[DFT-HSE06] GeTh [No. 109]: calculated energy band gap = 0.0 eV